{"formula": "Si(001)-(2×1):H surface", "case": "band of the Si-H stretch of SiH bonded to B and two Si (one mode per cell) at the reacting site after the step BH3(g) + H* → BH2* + H2(g) (at a surface Si atom), cell area 2.4 nm²", "xc": "r2SCAN+rVV10", "remark": "not checked against measurements; this method's intensities are noisy on Si and Ge, and weak ones by twofold or more; the product may have lower forms", "infrared intensity (per cell, field normal to the surface) [km/mol]": 9.0}
{"formula": "α-cristobalite SiO2(101) surface with 4.9 single silanol groups per nm²", "case": "band of the symmetric C-H stretch of CH3 bonded to N (4 modes per cell) at the reacting site after the step O-H* + SiMe2(NMe2)2 → O-SiMe(NMe2)2* + CH4, cell area 1.6 nm²", "xc": "DFT (PBEsol)", "remark": "not checked against measurements; the product may have lower forms", "infrared intensity (per cell, field normal to the surface) [km/mol]": 100}